Calculated properties

According to DFT-r2SCAN, the asymmetric 48.9° grain boundary (1 -4 0)/(-10 -2 7) (Σ51) in fcc Ir has an interfacial excess volume per unit area of 0.40 Å and a min. Ir-Ir interatomic distance, d_min of 2.33 Å. According to TASK on r2SCAN geometries, GaN (P63mc) with Be on 2.78% of the Ga sites (1.2×10²¹ cm⁻³) (periodic array of neutral dopants, at the undoped r2SCAN lattice, no spin-orbit coupling) (remark: the same calculation in HSE06 missed its lab check) has an optical (conductivity) effective mass of holes in the c direction (undoped host, RBA, same carrier density) of 1.40 m₀ and a hole optical effective mass perpendicular to c from the rigid bands of the pristine host at equal carrier density of 1.39 m₀. According to r2SCAN+rVV10 with HSE06 band edges, a chlorine interstitial in ZB InP (remark: a lower state may be missing) has a (+1/-1) CTL above the VBM of 1.01 eV and a (+1/-1) CTL below the CBM of 0.40 eV. According to r2SCAN+rVV10//rev-vdW-DF2, CNH* → CN* + H* on Si/Ti-terminated Ti₅Si₃(0001) (remark: not checked against measurements; run without spin, with rev-vdW-DF2's change with spin added; the program warned about an electronic state) has a surface reaction energy ΔE, each adsorbate in its own cell of -1.31 eV. At the B2GP-PLYP-D3(BJ)//ωB97X-D3(BJ) level, the gas-phase dissociative electron attachment e⁻ + AlMe2(SiMe3) → AlMe(SiMe3) + CH3⁻ (remark: not checked against measurements) shows a minimum energy thermochemically required for the reaction at 0 K of 3.38 eV. According to DFT-r2SCAN, an arsenic atom occupying an oxygen lattice site in monoclinic Ga₂O₃ (O site in a shell of 4 Ga, mean radius 2.01 Å, charge states +4 and +3 with net moments of 1 μB and 0 μB respectively) (remark: it has rearranged away from the named sites; one charge is never the lowest (negative U); an unsure charge correction; such values missed their lab check) has a relaxation energy in charge state +4, from the equilibrium geometry of charge state +3 of 1.47 eV and a relaxation energy in charge state +3, from the equilibrium geometry of charge state +4 of 1.38 eV. At the r2SCAN+rVV10 level, antipolar orthorhombic Pbca Hf₀.₅Zr₀.₅O₂ with a samarium cation fraction of 18.8% and a compensating oxygen-vacancy concentration of 4.69% of O sites (stress-free, Hf₁₃Zr₁₃Sm₆O₆₁ SQS supercell, one configuration) (remark: the antipolar phase is strongly distorted) shows an effective coordination number of samarium of 7.0, a d_mean(Sm), bond length of 2.356 Å, an effective coordination number of hafnium of 6.5, a d_mean(Hf), bond length of 2.130 Å, an effective coordination number of zirconium of 6.5 and a d_mean(Zr), bond length of 2.142 Å. According to HSE06 (relaxed in HSE06), F on O's site in amorphous Ga-Zn oxide (Ga:Zn = 1:1) (at an O site originally bonded to Ga at 1.91 Å, Zn at 1.98 Å, Zn at 2.00 Å, Zn at 2.02 Å, Fermi level at the conduction band minimum, against ½F2 and ½O2) (remark: a learned potential made the glass; not checked against measurements; one site in one model) has a defect formation energy, q = +1 of -0.57 eV and a defect formation energy, q = -1 of 0.80 eV. At the HSE06 on r2SCAN geometries level, an In atom (neighbours O at 2.07, 2.14, 2.18 and 2.25 Å; H at 1.83 Å; nearest metal Zn at 2.98 Å; 1.83 Å from the defect) at an O vacancy holding two H (charge +1; as two H on metals; the missing O was bonded to 2 In and 1 Zn; nearest metals Zn at 1.8 Å, In at 2.1 Å, In at 2.2 Å, In at 3.2 Å and In at 3.4 Å) in amorphous In-Zn-O with In:Zn = 1:1 (remark: a learned potential made the glass; the structure isn't a minimum in HSE06; this form is never the stable one in HSE06) shows a s contribution to the local spin moment in the PAW sphere of 0.002 electrons, a np↑ − np↓ within the atomic PAW sphere of 0.004 electrons and a nd↑ − nd↓ in the atom's PAW sphere of 0.003 electrons. According to rev-vdW-DF2, the reaction CH2OH* → CHOH* + H* on Mo/N-terminated β-Mo2N(001) (remark: the program warned about an electronic state) has a d(C–H) at the transition state for the bond being cleaved of 1.69 Å, an absolute value of the transition-state imaginary frequency, frozen slab of 760 cm⁻¹, a q_Bader(ads) at the TS of -0.74 e and a ZPVE correction to the forward barrier height of -0.15 eV. At the transition-state theory on r2SCAN+rVV10 level, the reaction Mo(PhEt)2 → Mo(PhEt)* + PhEt* (Mo(PhEt)2 = bis(ethylbenzene)molybdenum) at a full inhibitor layer of butanal (bound by butanal → C4H7O* + ½ H2; 5.9 per nm²), less one molecule per cell, on clean molybdenum (110) surface (cell footprint 1.54 nm², gas pressure set to 10 Pa) (remark: not checked against measurements; a structure isn't fully relaxed; from a constrained structure, not a true saddle; the inhibitors move aside, over an unknown barrier; with estimated vibrations) shows a lg(A/s⁻¹) for the forward reaction of the adsorbed reactant, T = 250 °C of 13.7 and a log10 of the surface reaction rate constant relative to the adsorbed state, k in s⁻¹, T = 250 °C of -63.4. At the HSE06 on r2SCAN geometries level, an O atom (bonded to 2 Ga and 1 Zn; 3.54 Å from the defect) at interstitial H (charge -1; as a hydroxyl; nearest metals Ga at 2.5 Å, Ga at 2.5 Å, Zn at 2.6 Å, Zn at 3.0 Å and In at 3.3 Å) in amorphous InGaZnO4 (remark: such values missed their lab check; a learned potential made the glass; it may ionize in a larger cell; metals trap two of the electrons, and in HSE06 such forms are almost never as stable as charge +1; includes a lasting rearrangement of the glass) shows a nuclear quadrupole coupling constant C_Q of ¹⁷O of 5.80 MHz. According to r2SCAN+rVV10, polar orthorhombic (Pca21) HfO₂ with In on 6.25% of the cation sites and compensating vacancies on 1.56% of the O sites ((111) layer biaxially strained by -2%, one Hf₃₀In₂O₆₃ quasirandom cell, no configurational averaging) has an average Bader charge of In of 2.01 e, an average Bader charge of Hf of 2.72 e and an average Bader charge of O of -1.36 e. According to ωB97M-V//r2SCAN+rVV10, Bi(OtBu)3 adsorbed on hydroxylated α-Al2O3(0001), with 15.3 bridging OH per nm² (molecularly adsorbed at 0.73 per nm²) (remark: not checked against measurements) has an E_slab+ads − E_slab − E_ads,free of -1.81 eV. At the r2SCAN ΔSCF on r2SCAN+rVV10 geometries level, an O atom (bonded to C, and to 3 Ru of the surface) of intact adsorbed acetone on bare Ru(0001) (coverage 0.99 per nm²) shows an O 1s binding energy (referenced to the Fermi level, calibrated to one measured line) of 531.54 eV. At the LAK on r2SCAN geometries level, an O atom (neighbours Zn at 1.99 Å (which has 3 O), In at 2.16 Å (5 O), Zn at 2.16 Å (4 O), In at 2.39 Å (6 O); 2.31 Å from the defect) at an O vacancy holding two H (charge +1; as two H on metals; the missing O was bonded to 2 In and 2 Zn; nearest metals Zn at 2.0 Å, In at 2.0 Å, Zn at 2.2 Å, In at 2.9 Å and Ga at 3.0 Å) in amorphous In-Ga-Zn oxide (In:Ga:Zn = 1:1:4) (remark: a learned potential made the glass; the structure isn't a minimum in HSE06; this form is never the stable one in HSE06) shows a ¹⁷O isotropic hyperfine coupling constant of -65.0 MHz, a ¹⁷O hyperfine principal value (smallest in magnitude) of -38.0 MHz, an intermediate-magnitude ¹⁷O A-tensor principal component of -38.0 MHz and an oxygen-17 principal hyperfine parameter A of largest magnitude of -120 MHz.